First-principles data

compound, symmetry, system, method, work function Φ [eV]
NbW2, "I4/mmm, No. 139", (103)-oriented surface, r²SCAN, 4.66